LAK on r2SCAN geometries gives AlSb (F-43m) with 6.25% of the Al atoms replaced by C (1.1×10²¹ cm⁻³) (periodic array of neutral dopants, at the undoped r2SCAN+rVV10 lattice, no spin-orbit coupling) (remark: not checked against measurements) a magnetic moment per impurity atom of 0.88 μ_B, a local magnetic moment of C of 0.08 μ_B and a magnetic moment on the neighbours of C of 0.31 μ_B. r2SCAN gives c-Ge (Fd-3m) containing 1.4×10²¹ V atoms per cm³ on lattice sites (3.12 at.%) (periodic array of neutral dopants, at the undoped r2SCAN lattice, no spin-orbit coupling, conduction band edge taken at L) (remark: not checked against measurements) a magnetic moment per impurity atom of 2.18 μ_B, a local magnetic moment of V of 2.09 μ_B and a magnetic moment on the neighbours of V of -0.14 μ_B.